DFT results

Task: estimate the rMS-RPBEl result for NbNi₂Al₃ (No. 123).
Answer: formation enthalpy -0.58 eV/atom

Task: estimate the HSE06 result for FeAu₄PdSb (No. 123) (remark: not the ground state; doubtful: it includes the strain energy of another functional's geometry).
Answer: formation enthalpy -0.08 eV/atom

Q: What does PBEsol+D3(BJ) give for BaSrCa₂Se₈ (No. 89) (remark: doubtful: it includes the strain energy of another functional's geometry)?
A: The formation enthalpy is -1.36 eV/atom.

Task: estimate the vdW-DF result for Pd₈AuGe₂ (No. 12) (remark: doubtful: it includes the strain energy of another functional's geometry).
Answer: formation enthalpy -0.20 eV/atom

Task: estimate the rev-vdW-DF2 result for PICl₆ (No. 113).
Answer: formation enthalpy -0.69 eV/atom

Q: What does optB88-vdW give for CaMgTl₂Al (No. 119)?
A: The formation enthalpy is -0.15 eV/atom.

Task: estimate the PBEsol result for CuAsSe4 (C2/m).
Answer: formation enthalpy -0.03 eV/atom

Q: What does SevenNet-0 (machine-learned potential) give for MgTaRu₂ (No. 123)?
A: The formation enthalpy is -0.47 eV/atom.

Q: What does OFR2 give for AlB₅N₃Sb₃ (No. 38) (remark: doubtful: it includes the strain energy of another functional's geometry)?
A: The formation enthalpy is 0.22 eV/atom.

Task: estimate the optB88-vdW result for Ti₅SnGa₂O₂ (No. 38) (remark: doubtful: it includes the strain energy of another functional's geometry).
Answer: formation enthalpy -1.25 eV/atom

Q: What does PET-OMat-S (machine-learned potential) give for InSc2BSb4 (P-4m2)?
A: The formation enthalpy is 0.08 eV/atom.

Task: estimate the SevenNet-0 (machine-learned potential) result for monoclinic Ba₂BiTaO₆.
Answer: formation enthalpy -2.59 eV/atom

Task: estimate the LDA result for K₂HgSiSe₄ (No. 121).
Answer: formation enthalpy -0.79 eV/atom

Q: What does PBEsol+D3 give for HgGa₂S₂Se₂ (No. 1) (remark: doubtful: it includes the strain energy of another functional's geometry)?
A: The formation enthalpy is -0.57 eV/atom.

Q: What does PBEsol+D3 give for Al₂Ga₂SSe₅ (No. 164) (remark: doubtful: it includes the strain energy of another functional's geometry)?
A: The formation enthalpy is -0.67 eV/atom.

Q: What does LDA give for WCuAl (No. 74)?
A: The formation enthalpy is -0.15 eV/atom.